{"compound": "Br-terminated Si(100)-(2×1), one Br per dimer atom", "system": "etch step (*Si)2(*SiBr)SiBr + Br2(g) → (*Si)(*SiBr)SiBr2 + *SiBr (Br2 breaking the Si-Si back bond), 1.18 nm² surface cell", "method": "transition-state theory on RPBE//r²SCAN+rVV10", "remark": "r2SCAN+rVV10 missed its lab check on barriers; a lower path may exist", "log10 of the rate per empty site in s⁻¹ for gas-phase reactant at 1 Torr crossing the barrier at 25 °C": -52.7, "log10 of the rate per empty site in s⁻¹ for gas-phase reactant at 1 Torr crossing the barrier at 250 °C": -29.2, "log10 of the rate per empty site in s⁻¹ for gas-phase reactant at 1 Torr crossing the barrier at 600 °C": -16.5}
{"compound": "Mo(C2H5)F3 adsorbed on Mo(110)", "method": "optB88-vdW//rev-vdW-DF2", "remark": "the same calculation in rev-vdW-DF2 missed its lab check", "E_f (vs. Mo(s), CH₄(g), HF(g), H₂(g)) [eV]": -2.37}
{"compound": "ZrCp(NMe2)3 adsorbed on amorphous Al2O3 with 7.2 OH per nm²", "system": "0.45 intact molecules per nm²", "method": "r²SCAN+rVV10", "remark": "one small patch, and a learned potential made the glass; the surface is metastable, as it has a lower form; at best metastable, as a reacted form is lower in r2SCAN+rVV10; a bond of the surface opens", "shortest N_ads–Al_surf bond distance [Å]": 1.98, "minimum H-bond length, surface O-H···N (H···acceptor distance) [Å]": 1.90, "maximum adsorption-induced Zr–N bond length change [Å]": 0.297, "maximum adsorption-induced Zr–C bond length change [Å]": -0.063, "maximum adsorption-induced C–N bond length change [Å]": 0.036}
{"compound": "CF₃C(O)CCOH(a) → CF₃C(O)CCO(a) + H(a) on the Ir(211) facet", "method": "r²SCAN+rVV10//rev-vdW-DF2", "remark": "not checked against measurements", "energy change of the surface reaction, each species adsorbed on its own [eV]": -0.51}
{"compound": "gas-phase reaction Al(CH3CH(CH3)O)(CH3)2 + HOSiH2OSiH2OH → Al(OSiH2OSiH2OH)(CH3)2 + CH3CH(CH3)OH", "system": "path: proton relay through the neighboring OH; second reactant: a molecular model of a pair of neighbouring silanols; surface modeled: silica", "method": "transition-state theory with Eckart tunneling on PW6B95-D3(BJ)//ωB97X-D3(BJ)", "remark": "not checked against measurements; in ωB97M-V at 300 °C it's limited by collisions, so only an upper bound; the direct proton transfer may be lower; overstated, as the saddle lies below the reactants", "log10 rate constant (cm3 molecule-1 s-1, 100 °C, high-P limit)": -9.5, "log10 rate constant (cm3 molecule-1 s-1, 200 °C, high-P limit)": -9.5, "log10 rate constant (cm3 molecule-1 s-1, 300 °C, high-P limit)": -9.8, "log10 rate constant (cm3 molecule-1 s-1, 400 °C, high-P limit)": -10.8}
{"compound": "gaseous Se(CF3)", "system": "name: (trifluoromethyl)selenium", "method": "ωB97X-D3(BJ)", "vibrational zero-point energy [eV]": 0.378, "harmonic wavenumber of the lowest-frequency vibration [1/cm]": 183, "largest harmonic wavenumber [1/cm]": 1186}
{"compound": "Ru in place of one W atom 4.6 Å below the W(100) surface", "method": "rev-vdW-DF2", "remark": "this method missed its lab check on pure metals", "formation energy of substitutional Ru on the W site (referenced to the elemental solids) [eV]": 0.56}
{"compound": "amorphous Ga₂O₃ (a-Ga₂O₃)", "system": "O atom (bonded to 3 Ga at 1.85 to 1.94 Å) (the higher in coupling of 2 such), quenched, defect-free, sample ID 1", "method": "HSE06 on r²SCAN geometries", "remark": "such values missed their lab check; a learned potential made the glass", "oxygen-17 quadrupolar coupling C_Q [MHz]": 4.81}
{"compound": "Ta", "space_group": "Im-3m", "system": "Clᵢ migration, at the top of the highest barrier on the 3D diffusion pathway, 8 Ta neighboring Cl", "method": "DFT-r2SCAN", "ħω of Cl (softer of two modes perpendicular to the path, fixed host) [meV]": 52, "vibrational quantum of Cl for the higher of two modes orthogonal to the reaction coordinate (rigid host) [meV]": 52}
{"compound": "OH-terminated amorphous HfO₂ (6.7 OH nm⁻²)", "system": "reaction ZrCl4 → ZrCl3* + Cl*, 1.19 nm² supercell", "method": "HSE06-D3(BJ)//r²SCAN+rVV10", "remark": "r2SCAN+rVV10 missed its lab check on barriers; one patch of a glass that a learned potential made", "transition-state energy relative to the separated reactants [eV]": -2.00}
{"compound": "first transition state in the aqueous cleavage of the Si-C bond of Si(OH)3-C2H5 (a cluster model of a low-k film, as made or after a plasma) by F⁻", "system": "3 further explicit waters, etchant at 1 mol/L, associative path; at this point: Si-F forms", "method": "ωB97M-V/SMD//B3LYP-D4", "WBI of the Si–C bond to the leaving group": 0.76, "IAO charge on the central Si atom [e]": 1.81, "net atomic charge of the leaving C from IAO population analysis [e]": -0.73, "Si-F Wiberg bond order (forming bond)": 0.20}
{"compound": "H₂S on p(2×2)-O/Pt(111), 0.25 ML O in fcc hollows", "system": "0.94 intact molecules per nm²", "method": "vdW-DF2", "shortest S_ads–Pt_surf bond distance [Å]": 2.48}
{"compound": "polar orthorhombic (Pca21) HfO2 with Sn on 6.25% of the cation sites", "system": "(111) film at 0% biaxial strain, one quasi-random Hf30Sn2O64 cell", "method": "DFT-r2SCAN", "remark": "not checked against measurements", "mean static relative permittivity at constant strain": 21.7, "film k value (static, out-of-plane, fixed strain)": 21.3, "average ion-clamped dielectric constant ε∞": 4.70, "low-frequency dielectric constant along [100], the long axis, at constant strain": 18.9, "static relative permittivity εr along the b axis at constant strain": 23.4, "low-frequency dielectric constant along [001], the polar axis, at constant strain": 22.8}
{"compound": "reaction Co(acac)2(g) + 2 Al(CH3)2Cl(g) → CoAl(s) + 1/2 AlCl3(g) + 1/2 AlCl(g) + 7/2 C2H4(g) + 4 CO(g) + 3 CH4(g)", "system": "acac: acetylacetonate", "method": "ωB97M(2) with measured sublimation enthalpies and rev-vdW-DF2's formation energy of the solid", "remark": "the same calculation in ωB97M-V missed its lab check", "reaction enthalpy at 298 K [eV]": 3.77}
{"compound": "the third transition state in the aqueous cleavage of the Ti-O bond of TiF3-OTi(OH)3 (a cluster model of TiO2) by H3PO4", "system": "3 further explicit waters, etchant at 1 mol/L, a path on which the metal first binds the new group; at this point: Ti-O breaks", "method": "B3LYP-D4/C-PCM", "interatomic distance r(Ti-O) for the bond to the departing group [Å]": 3.084, "imaginary frequency magnitude [1/cm]": 78}
{"compound": "bare GaN(10-10)", "system": "surface Ga atom (bonded to 3 N, and to Cl of the adsorbate; 0.1 Å below the adsorbate-free surface's top heavy atom; one of 2 alike) beside the adsorbed product of the step MoO2Cl2 → MoO2Cl* + Cl*, coverage 1.01 per nm²", "method": "r²SCAN ΔSCF on r²SCAN+rVV10 geometries", "remark": "its lab check passed, but had no case like this; the product may have lower forms", "Ga 2p3/2 CLS relative to the substrate component [eV]": 0.29, "initial-state contribution to the substrate-referenced gallium 2p3/2 binding-energy shift [eV]": 0.19, "Ga 2p3/2 final-state shift vs. the substrate line [eV]": 0.10}
{"compound": "tetragonal (P42/nmc) HfO2 with La on 6.25% of the cation sites and Nb on 6.25% of the cation sites", "system": "clamped to the polar phase's (001) plane at -2% biaxial strain, in its own lowest orientation, one quasi-random Hf28La2Nb2O64 cell", "method": "DFT-PBEsol", "remark": "not checked against measurements; the tetragonal cell is distorted, and is tetragonal only on average", "computed band gap (counting any defect levels) [eV]": 3.31}
{"compound": "monoclinic (P21/c) Hf0.5Zr0.5O2 with Al on 12.5% of the cation sites and compensating vacancies on 3.12% of the O sites", "system": "clamped to the polar phase's (111) plane at -2% biaxial strain, in its own lowest orientation, one quasi-random Hf14Zr14Al4O62 cell", "method": "r²SCAN+rVV10", "remark": "the monoclinic phase is strongly distorted", "average Z*_Born(Al) [e]": 3.24, "average Z*_Born(Hf) [e]": 5.07, "average Z*_Born(Zr) [e]": 5.15, "average Z*_Born(O) [e]": -2.52}
{"compound": "the aqueous equilibrium [In(NH2OH)(H2O)5]³⁺ ⇌ [In(NH2OH)(OH)(H2O)4]²⁺ + H⁺", "system": "ligand, in any protonation state: hydroxylamine", "method": "PBE0-D3(BJ)/SMD//B3LYP-D4 with no outer waters and a literature proton hydration energy", "remark": "the same calculation in ωB97M-V/SMD missed its lab check; the method's mean absolute error on like measurements is 4.1 log units", "acidity constant pK_a at 25 °C": -0.3}
{"compound": "amorphous InGaZnO_x (In/Ga/Zn molar ratio 1/3/6)", "system": "O atom (neighbours Ga at 1.82 Å (which has 4 O), Ga at 1.83 Å (4 O), Zn at 2.17 Å (5 O); 2.45 Å from the defect) at interstitial H (charge -1; as H on metal; nearest metals Ga at 1.6 Å, Zn at 1.9 Å, Zn at 2.6 Å, Ga at 2.7 Å and Ga at 3.1 Å)", "method": "r²SCAN ΔSCF", "remark": "not checked against measurements; a learned potential made the glass; usually not the lowest form at this charge; without the cell's charged background, about 0.2 eV higher per unit of positive charge", "O 1s core-level binding energy shift relative to the O average in the defect-free film [eV]": -0.34}
{"compound": "TiN (titanium nitride)", "space_group": "Fm-3m", "system": "open step edge running parallel to [11-2] on N-terminated (111) terraces, step of single-layer height, not reconstructed, (153) vicinal model, terrace width = 4.5 Å, energetically preferred edge termination (PBEsol, midpoint chemical potentials), lowest edge coordination number 3 at N, step excess ΔN_N = −1 per period with respect to bulk and terraces, reported for the N site of coordination number 4 (r_cut = 2.53 Å)", "method": "DFT-PBEsol", "atomic shift from the bulk-truncated position perpendicular to the vicinal plane (positive toward the vacuum) [Å]": -0.06, "mean signed deviation of bond lengths from their bulk values [%]": -3.3}
{"compound": "a-Si₃N₄ with an areal density of 4.3 per nm² for NH₂ and 4.3 per nm² for NH", "system": "reaction Co(CO)3(NO) → Co(CO)2(NO)* + CO, 1.16 nm² supercell", "method": "ωB97M-V//r²SCAN+rVV10", "remark": "r2SCAN+rVV10 missed its lab check on barriers; its edge-sharing tetrahedra may be unusually reactive; its electronic state is in doubt; one patch of a glass that a learned potential made; the slab has a lower form", "transition-state energy relative to the separated reactants [eV]": 0.37}
{"compound": "zinc blende InP", "space_group": "F-43m", "system": "native In interstitial, charge +3, atom: P with 5 In at 2.58 to 2.71 Å, 2.6 Å from the defect", "method": "DFT-r2SCAN", "P Bader charge q (ground state) [e]": -0.90, "change in P Bader charge relative to the perfect crystal [e]": -0.08}
{"compound": "intermetallic Al₅W", "space_group": "P6₃22", "system": "Al_W-V_W pair", "method": "RPBE", "remark": "the same calculation in r2SCAN missed its lab check on diffusion in compounds; its lowest form is Al vacancy plus 2 × Al on W's site", "effective defect formation energy in the stoichiometric compound at 300 °C [eV]": 2.79}